We ran transition-state theory on r²SCAN+rVV10 on the etch step (*O)SiF3 + FNO(g) → *ONO + SiF4(g) (FNO breaking the last Si-O back bond; once the site has reacted with 2 HF) on noncrystalline SiO2 surface with 4.1 OH per 100 Å² (at the Si that starts bonded to F at 1.56, F at 1.57, F at 1.57 and O at 1.60 Å, whose 1.60 Å bond breaks, 1.45 nm² cell) (remark: this method missed its lab check on barriers; a lower path may exist; one patch of a glass that a learned potential made; one site of one small amorphous model; the products lie above the transition state; the surface is metastable, as it has a lower form) and found that its log10(r/s⁻¹) for barrier crossing per vacant site from the gas at 1 Torr and 25 °C is 2.1, its log10(r/s⁻¹) for barrier crossing per vacant site from the gas at 1 Torr and 250 °C is 1.8, its log10(r/s⁻¹) for barrier crossing per vacant site from the gas at 1 Torr and 600 °C is 1.9, its log10 of the forward rate constant (s⁻¹) at 25 °C, starting from the adsorbed reactant is 5.5, its log10 of the forward rate constant (s⁻¹) at 250 °C, starting from the adsorbed reactant is 8.0 and its log10 of the forward rate constant (s⁻¹) at 600 °C, starting from the adsorbed reactant is 9.4. We ran DFT (r2SCAN) on wurtzite GaN with 25% Fe on the cation sublattice (stress-free, one quasi-random Ga36Fe12N48 cell, single domain) (remark: the same calculation in r2SCAN+rVV10 missed its lab check; the gap is narrow, which makes responses unsure; an electronic state is unsure) and found that its piezoelectric strain coefficient d33 is 3.1 pm/V, its piezoelectric strain coefficient d31 is -1.6 pm/V, its piezoelectric strain coefficient d15 is -2.5 pm/V and its effective thin-film piezoelectric constant d33,f, clamped in plane, along c is 2.12 pm/V. When C2H4 adsorbed on Al/Ni-terminated NiAl(110) precovered with 4.3 CN per nm² (0.94 nm² cell) is calculated with optB88-vdW//rev-vdW-DF2 (remark: the same calculation in rev-vdW-DF2 missed its lab check on clean surfaces; the search may have missed a lower arrangement of the layer), the E_ad (negative = bound) is -0.62 eV and the adsorption energy difference from the bare surface (positive if weaker) is -0.18 eV. We ran hybrid DFT (HSE06) on Sb on N's site in β-Si3N4 [P63/m] (charge -1, spin 1/2, on the N site with 3 Si at a mean 1.74 Å, about Cs symmetry, nucleus: Sb with 3 Si at 2.36 to 2.39 Å, part of the defect, 2.36 Å from the atom with the most spin) (remark: this charge is never the stable one) and found that its N_f↑ − N_f↓ in the atom's PAW sphere is 0.001 electrons. When wurtzite AlN with 4.17% Sc on the cation sublattice (stress-free, one quasi-random Al46Sc2N48 cell, single domain) is calculated with r²SCAN+rVV10, the piezoelectric strain coefficient d33 is 6.0 pm/V, the piezoelectric strain coefficient d31 is -2.4 pm/V, the piezoelectric strain coefficient d15 is -2.6 pm/V and the effective thin-film piezoelectric constant d33,f, clamped in plane, along c is 4.48 pm/V. When the post-reaction complex for the gas-phase ligand metathesis SiCl4 + AlI3 → SiCl3I + AlClI2 (singlet) is calculated with ωB97X-D3(BJ), the Al–Cl distance (bond formed in the reaction) is 2.10 Å and the MBO of the Al–Cl bond that forms in the reaction is 1.18. When N_Si in ScSi(010) (Sc-terminated, site depth 0.4 Å) (axes c < a < b, N relaxes off the site) is calculated with RPBE on rescaled rev-vdW-DF2 geometries (remark: the same calculation in rev-vdW-DF2 missed its lab check on pure metals; run without spin, though it may be magnetic; a host atom moved far off its site), the substitutional incorporation energy (N source: gaseous NH3 minus 3/2 H2, Si sink: crystalline Si) is 1.37 eV and the ΔE_seg (this site minus the equivalent site at 5.4 Å depth) is -0.71 eV. We ran ωB97M-V/C-PCM//B3LYP-D4 on the hydrolytic cleavage in water of the silicon–fluorine bond on a halogen-etched silicon surface modeled as a SiH2(SiH3)–F cluster (3 further explicit waters, in pure water, associative path) (remark: this method missed its lab check; no saddle was found, so a constrained structure stands in for it) and found that its activation free energy from the separated reactants to the first transition state (Si–O bond formation) at 25 °C is 28.1 kJ mol⁻¹. We ran ωB97M-V//ωB97X-D3(BJ) on the gas-phase dissociation Nb(SH)⁻ → Nb⁻ + SH (remark: not checked against measurements; a ground state's spin is unsure; an atom's spin-orbit lowering may be too small) and found that its D(0 K) is 3.74 eV. We ran scalar-relativistic MP2 on an isolated neutral Na–Tl atom pair (lowest electronic state found, spin-unrestricted) (remark: unlike r2SCAN's) and found that its excess of α over β electrons at an interatomic distance of 0.5 Å is 0.00, its excess of α over β electrons at an interatomic distance of 1 Å is 4, its excess of α over β electrons at an interatomic distance of 2.6 Å is 0.00 and its excess of α over β electrons at an interatomic distance of 2.8 Å is 0.00. We ran transition-state theory with Eckart tunneling on r²SCAN-D4//ωB97X-D3(BJ) on the gas-phase reaction Rh(CH2CHCH2)3 + HCOOH → Rh(CH2CHCH2)2(HCOO) + CH3CHCH2 (remark: the same calculation in ωB97M-V missed its lab check on rates; part of the path wasn't followed, so the barrier may be higher) and found that its log10(k_∞/cm³ molecule⁻¹ s⁻¹) at 100 °C is -20.6, its log10(k_∞/cm³ molecule⁻¹ s⁻¹) at 200 °C is -19.5, its log10(k_∞/cm³ molecule⁻¹ s⁻¹) at 300 °C is -18.7 and its log10(k_∞/cm³ molecule⁻¹ s⁻¹) at 400 °C is -18.1. We ran DFT (r2SCAN) on the non-dissociated screw dislocation in GaP [F-43m] (Burgers vector 1/2⟨110⟩, line along ⟨110⟩, core structure: glide set, reconstructed with a double period, dipole array with cores 19 Å apart) (remark: not checked against measurements) and found that its shortest Ga-P bond length at the dislocation core is 2.30 Å, its maximum Ga–P bond length at the dislocation core is 2.52 Å, its P-P bond length at the dislocation core is 2.30 Å and its Ga-Ga bond length at the dislocation core is 2.62 Å. When a defect pair of H at an interstitial site and H at an interstitial site in AlN (charge -1, spin 1/2, about C3v symmetry, nucleus: Al with 4 N at 1.87 to 1.90 Å and 1 H at 2.00 Å, 2.0 Å from the atom with the most spin, mean of 3 alike) is calculated with DD-PBE0 on HSE06 geometries (remark: this charge is never the stable one; the isotropic part lacks core polarization), the a_iso(²⁷Al) is -9.60 MHz and the axial hyperfine coupling constant b of ²⁷Al with A∥ = a + 2b is 1.09 MHz. We ran DFT (r2SCAN) on the Frank partial of vacancy type in ZnSe [F-43m] (Burgers vector 1/3⟨111⟩, line along ⟨110⟩, fault plane (111), lowest core structure found, dipole array with cores 17 Å apart) (remark: not checked against measurements) and found that its min. bond angle (Se core) is 85 deg, its θ_max at the Se core is 143 deg, its min. ΔV_Voronoi/V_bulk, Se core is -10.7 % and its maximum change in atomic Voronoi volume relative to bulk at the Se core is 20.4 %. We ran r²SCAN ΔSCF on Zn on Si's site in Si2N2O [Cmc21] (charge -2, atom: N with 2 Si at 1.65 Å and 1 Zn at 1.95 Å, 2.0 Å from the defect) (remark: such values missed their lab check) and found that its ΔBE(N 1s) vs. defect-free bulk is -2.81 eV, its initial-state component of the nitrogen 1s XPS chemical shift, referenced to the defect-free host is -2.67 eV and its final-state contribution to the N 1s core-level shift relative to the perfect crystal is -0.14 eV. We ran LAK on r²SCAN geometries on an O atom (bonded to 2 In and 1 Ga; 3.78 Å from the defect) at interstitial H (charge +1; as a hydroxyl; nearest metals Zn at 2.5 Å, In at 2.7 Å, In at 2.7 Å, In at 2.7 Å and Zn at 2.9 Å) in amorphous In-Ga-Zn oxide (In:Ga:Zn = 2:1:3) (remark: such values missed their lab check; a learned potential made the glass; includes a lasting rearrangement of the glass) and found that its C_Q(¹⁷O) is 4.17 MHz. When an O atom (bonded to 1 In, 2 Ga and 1 Zn; 3.52 Å from the defect) at interstitial H (charge +1; as a hydroxyl; nearest metals Zn at 2.5 Å, Ga at 2.5 Å, In at 2.6 Å, Ga at 2.7 Å and In at 2.8 Å) in amorphous In-Ga-Zn oxide (In:Ga:Zn = 2:1:1) is calculated with LAK on r²SCAN geometries (remark: such values missed their lab check; a learned potential made the glass), the C_Q(¹⁷O) is -3.67 MHz. We ran RPBE on a single Ti adatom on Ni(111) and found that its d(ad–Ni), shortest, most stable site is 2.22 Å, its z_ad − z_top(clean) at the lowest-energy site is 1.63 Å, its Bader charge at the preferred adsorption site is 1.05 e, its absolute Hirshfeld spin moment of the adatom at its most stable site is 0.40 Bohr magnetons and its relative energy of the hcp site with respect to the fcc site is -0.087 eV. We ran DFT (LDA) on wurtzite AlN with Zn on 16.7% of the cation sites and Ge on 16.7% of the cation sites (stress-free, one quasi-random Al32Zn8Ge8N48 cell) and found that its static relative permittivity ε_r normal to c at constant strain is 9.02 and its κ_33 (static, fixed strain) is 10.20. We ran rev-vdW-DF2//r²SCAN+rVV10 on the etch step (*GeCl)(*Si)2SiCl + HCl(g) → (*Si)2SiCl2 + *GeHCl (HCl breaking the Si-Ge dimer bond) on Si0.5Ge0.5(100)-(2×1):Cl (one Cl per dimer atom) (at the Si that starts bonded to Cl at 2.05, Si at 2.34, Si at 2.36 and Ge at 2.47 Å, whose 2.47 Å bond breaks, 1.22 nm² cell) (remark: r2SCAN+rVV10 missed its lab check on barriers; one random arrangement of the alloy) and found that its activation energy E_a with respect to the adsorbed reactant state is 1.54 eV, its ΔE‡ measured from the separated reactants is 1.38 eV, its reverse activation barrier is 1.46 eV and its overall activation barrier ΔE‡ (largest uphill difference between any state and a subsequent one) is 1.54 eV. When MeCHO adsorbed on hydroxylated α-Al2O3(0001), with 15.3 bridging OH per nm² (coverage 0.73 per nm², intact) is calculated with r²SCAN+rVV10, the min. d(H···O), H-bond with surface O-H as the donor is 1.97 Å, the largest change in C-O bond length on adsorption is 0.012 Å, the largest change in C-H bond length on adsorption is -0.008 Å and the largest Δr(C–C) upon adsorption is -0.004 Å. When the gas-phase reaction TaF4(OEt) → TaHF4 + MeCHO is calculated with r²SCAN-D4//PBE0-D3(BJ) (remark: not checked against measurements; the saddle lies below the separated products), the one-step enthalpy of the transition state relative to the reactants at 298 K is 185.5 kJ mol⁻¹. We ran HSE06 on r²SCAN+rVV10 geometries on monoclinic (P21/c) ZrO2 with Sr on 6.25% of the cation sites and compensating vacancies on 3.12% of the O sites, with the dopants filling adjacent cation planes in turn, normal to the polar phase's b axis (stress-free, Zr30Sr2O62 cell) (remark: not checked against measurements) and found that its computed band gap (counting any defect levels) is 5.07 eV. When the band of the symmetric Si-C stretch of CH3 bonded to Si (one mode per cell) at the reacting site after the step SiMe3(NMe2) → SiMe3* + NMe2* on clean silicon (100) surface with p(2×2) dimer buckling (1.2 nm² cell) is calculated with rev-vdW-DF2 (remark: the product may have lower forms), the d_avg of the bonds involved in the stretching mode is 1.886 Å.